At the hybrid DFT (HSE06) level, the (100) surface of Ca6GaAl [I4/mmm] (7.9 Å film) shows an E_vac − E_F of 3.02 eV.
According to DFT (PBEsol), the (110) surface plane of cubic TiW2Mn [F-43m, no. 216] (8.6 Å film) has an E_vac − E_F of 4.78 eV.
At the r²SCAN+SOC level, the (110) surface plane of tetragonal ordered PdIn0.75Al0.25 [P4/mmm, no. 123] (11.1 Å film) shows an E_vac − E_F of 4.60 eV.
At the hybrid DFT (HSE06) level, the (001) surface plane of orthorhombic Ti2NbIn [Cmcm, no. 63] (4.7 Å film) (remark: doubtful: the cells may differ in a second way, such as a distortion that only some of them made, so their differences needn't come from the stated change) shows an E_vac − E_F of 4.40 eV.
At the DFT (r2SCAN) level, the (001) surface plane of tetragonal TiTaSb [I4/mmm, no. 139] (7.1 Å film) shows an E_vac − E_F of 3.51 eV.
According to HSE06+D3(BJ), a sheet of MoReS3Se [P2/m] (2 layers) has an E_vac − E_F of 4.36 eV.
According to BEEF-vdW, the (110) surface of rock-salt ScSe [Fm-3m] (9.5 Å film) has an E_vac − E_F of 3.35 eV.
At the BEEF-vdW level, the (100) surface plane of tetragonal Cu2GaAsSe4 [I-42m, no. 121] (11.4 Å film) shows an E_vac − E_F of 5.78 eV.
According to DFT (r2SCAN), the (010) surface of Sc5HfZn6 [Cmmm] (7.0 Å film) has an E_vac − E_F of 3.94 eV.
According to DFT (r2SCAN), the (100) surface plane of tetragonal LaNiAs2 [P4/nmm, no. 129] (5.9 Å film) has an E_vac − E_F of 3.70 eV.
At the HSE03 level, the (11-20) surface plane of rhombohedral Zr2TiVN4 [R3m, no. 160] (4.6 Å film) shows an E_vac − E_F of 2.95 eV.
According to DFT (r2SCAN), the (001) surface plane of tetragonal AuCuIn [I4/mmm, no. 139] (13.6 Å film) has an E_vac − E_F of 4.31 eV.
According to DFT (r2SCAN), a (10-10)-cut slab of Pt3GeBi5 (about 11 Å thick (on the ordered crystal's own axes), with Sn for the outermost Bi) has an E_vac − E_F of 4.38 eV.
According to hybrid DFT (HSE06), the (10-10) surface plane of trigonal Rh2Pd7 [P-31m, no. 162] (4.1 Å film) has an E_vac − E_F of 4.41 eV.
According to DFT (r2SCAN), the (10-10) surface plane of hexagonal Be2Re [P63/mmc, no. 194] (11.3 Å film) has an E_vac − E_F of 4.58 eV.
According to r²SCAN+rVV10, the (001) surface plane of monoclinic Zr2CoGe [P21/m, no. 11] (6.9 Å film) has an E_vac − E_F of 3.01 eV.
At the rVV10 level, a 2D form of monoclinic VSnS4 [C2/m, no. 12] (1 layer) (remark: doubtful) shows an E_vac − E_F of 6.15 eV.
At the r²SCAN+rVV10 level, the (11-20) surface of CrMo2CN2 [P-6m2] (7.0 Å film) shows an E_vac − E_F of 4.52 eV.
At the DFT (PBEsol) level, a (110) film of MgCu2In (about 11 Å thick, with Au for the outermost Cu) shows an E_vac − E_F of 4.20 eV.
At the hybrid DFT (HSE06) level, the (010) surface plane of monoclinic La5YSb6 [C2/m, no. 12] (20.4 Å film) shows an E_vac − E_F of 3.62 eV.
According to DFT (PBEsol), the (101) surface plane of tetragonal Hf4NiSi [P4/mcc, no. 124] (4.0 Å film) has an E_vac − E_F of 3.93 eV.
According to r²SCAN+D3(BJ)+SOC, the (111) surface plane of cubic Mg6Ga2N [Fm-3m, no. 225] (14.9 Å film) has an E_vac − E_F of 3.95 eV.
According to optB88-vdW, the (110) surface plane of tetragonal ordered Hf1.5Zr0.5Pd [P4mm, no. 99] (9.3 Å film) has an E_vac − E_F of 3.51 eV.
According to DFT (PBEsol), the (11-20) surface plane of hexagonal Mo4GaGeC2 [P-6m2, no. 187] (4.6 Å film) has an E_vac − E_F of 4.17 eV.
At the BEEF-vdW level, the (10-11) surface of Ir3Cu2 [R-3m] (9.2 Å film) shows an E_vac − E_F of 5.26 eV.
At the DFT (PBEsol) level, the (001) surface of CV2 [Pbcn] (7.5 Å film) shows an E_vac − E_F of 3.43 eV.
At the optB88-vdW level, the (100) surface plane of orthorhombic Co3Ga2Ge2 [Immm, no. 71] (7.8 Å film) shows an E_vac − E_F of 4.84 eV.
At the rMS-RPBEl level, the (100) surface plane of tetragonal YTi2Al4 [I4/mmm, no. 139] (6.8 Å film) shows an E_vac − E_F of 4.26 eV.
At the DFT (r2SCAN) level, the (110) surface plane of cubic MnRhSb [F-43m, no. 216] (8.5 Å film) shows an E_vac − E_F of 4.41 eV.
According to DFT (r2SCAN), the (010) surface plane of monoclinic Nb2TiC3 [C2/m, no. 12] (14.0 Å film) has an E_vac − E_F of 3.70 eV.
At the DFT (LDA) level, the (001) surface plane of orthorhombic MgNb2S4 [Pnnm, no. 58] (6.7 Å film) shows an E_vac − E_F of 4.46 eV.
According to PBEsol+D3(BJ), the (110) surface of Au2GeBi2 [P-1] (7.7 Å film) has an E_vac − E_F of 4.01 eV.